PBE+D3(BJ) gives a neutral Se$_{Ge}$ center (site 1 of 2) in a sheet of GeAsSe (supercell size: 24 atoms) (remark: doubtful) an ionization potential of 4.9 eV. DFT-LDA gives a 2D slab of SnSSe [P3m1, #156] (number of layers: 2) (remark: doubtful) an electron affinity of 5.7 eV. DFT (PBEsol) gives an Al$_{2}$Ga$_{2}$GeO$_{8}$(001) slab [C2/m, #12] (22.9 Å thick film) an electron affinity of 5.3 eV. PET-OMAD-S (machine-learned potential) predicts that an ordered In$_{0.5}$Ga$_{0.25}$Al$_{0.25}$As(010) slab [Cm, #8] (10.5 Å thick film) has a surface energy of 0.6 J/m². DFT (PBEsol) gives NiAs-type TiAs a density of states within about 0.4 eV of the Fermi level of 0.739 states/eV per atom. RPBE predicts that a neutral H$_{i}$ center in AlScCO [P6$_{3}$mc, #186] (supercell size: 32 atoms) (remark: doubtful) has a net spin moment of the cell of 0.246 μB and a largest spin moment on one atom of 0.044 μB. PET-OMAD-S (machine-learned potential) gives Hg substituting for Al (site 2 of 2) in D022 ZrAl3 [I4/mmm] (1 in 27) a substitution energy of 0.6 eV. DFT (PBEsol) gives the (100) surface of BaMg2Pb2 [P4/nmm] (4.9 Å film) a surface energy of 0.6 J/m². DFT (PBEsol) predicts that a neutral Na$_{As}$ center in MnNaAs [P4/nmm, #129] (24-atom supercell, elemental reference states) has a formation energy of 4.1 eV. PW91 gives AlGaS$_{3}$ [Cc, #9] (remark: doubtful: it includes the strain energy of another functional's geometry) a formation energy of -0.9 eV per atom. r2SCAN0 predicts that a cubic AlP(110) slab (15.5 Å thick film) has a calculated smallest direct gap of 3.253 eV. Experimentally, bulk AlP (F-43m) has a smallest direct gap of 3.6 eV (298 K, at zone centre). DFT-LDA gives a sheet of HfPtS2Se2 [Pm] (2 layers) a calculated band gap of 0.3 eV. HSE06@PBE predicts that a 2D slab of MoSeTe [P$\bar{3}$m1, #164] (1L) has a calculated smallest direct gap of 1.959 eV. DFT (PBEsol) gives ordered Zr$_{0.2}$Ti$_{0.8}$N [C2/m, #12] a density of states within about 0.4 eV of the Fermi level of 0.405 states/eV per atom. DFT (PBEsol) gives a Pb$_{Sb}$ center (next to 3 Co and 1 Ni) in NiCoMn$_{2}$Sb$_{2}$ [R3m, #160] (1-in-8 replacement) a density of states within about 0.4 eV of the Fermi level of 0.465 states/eV per atom, a spin polarisation near the Fermi level of 69.43 %, a net spin moment of the cell of 27.01 μB and a largest spin moment on one atom of 3.397 μB. DFT-LDA gives a L12 NiFe$_{3}$(111) slab (4.0 Å thick film) a density of states within about 0.2 eV of the Fermi level of 1.377 states/eV per atom, a spin polarisation near the Fermi level of -59.12 % and a largest spin moment on one atom of 2.616 μB. DFT (PBEsol) gives an ordered ZnS$_{0.8}$Se$_{0.2}$(010) slab [Cm, #8] (3.8 Å thick film) a calculated band gap of 2.8 eV. HSE06@PBE gives ZrSi2N4 [Pm] a calculated widest gap near the Fermi level of 3.466 eV and a calculated gap between filled and empty levels of 3.466 eV. DFT (PBE) predicts that Li2CoTiO4 [C2/m] has a largest spin moment on one atom of 2.468 μB. DFT (PBEsol) gives NbTa$_{5}$C$_{2}$N [P1, #1] (remark: doubtful: it includes the strain energy of another functional's geometry) a formation energy of -0.8 eV per atom. SevenNet-l3i5 (machine-learned potential) gives a neutral Ag vacancy in MgAg2Cd [Fm-3m] (32-atom cell, from the pure elements) a formation energy of 0.5 eV. r2SCAN meta-GGA gives Pd$_{2}$CaSi$_{2}$ [I4/mmm, #139] a density of states within about 0.2 eV of the Fermi level of 0.484 states/eV per atom. PET-OMAD-S+D3(BJ) (machine-learned potential) gives ordered AlSe$_{0.5}$S$_{0.5}$ [P6$_{3}$mc, #186] a formation energy of -0.7 eV per atom. HSE06 hybrid DFT predicts that Li4SSe [R-3m] has a calculated widest gap near the Fermi level of 3.905 eV and a calculated gap between filled and empty levels of 3.905 eV.